Calculated properties

[PBE0@PBE] SrCaSTe (space group R3m), neutral strontium antisite on the calcium site, 28-atom supercell: theoretical largest energy gap near the Fermi level = 3.074 eV, theoretical energy of the lowest unoccupied state relative to the highest occupied state = 3.074 eV
[DFT-HSE06] InAl₅N₆ (indium aluminum nitride) (space group P3m1): theoretical largest energy gap near the Fermi level = 2.717 eV, theoretical energy of the lowest unoccupied state relative to the highest occupied state = 2.717 eV
[DFT-PBE] InGa₂Al₃Te₆ (indium gallium aluminum telluride), cadmium substituting for gallium in a sheet, substituted fraction x = 1/6 (remark: doubtful: the moment doesn't fit the electron count, so bands are partly filled on this k-mesh): theoretical largest energy gap near the Fermi level = 1.341 eV, theoretical energy of the lowest unoccupied state relative to the highest occupied state = 0.000 eV
[DFT-r2SCAN] Si₂SnGeO₈ (space group Cmm2), neutral silicon vacancy (site 1 of 2), 24-atom supercell: theoretical largest energy gap near the Fermi level = 3.146 eV, theoretical energy of the lowest unoccupied state relative to the highest occupied state = 0.000 eV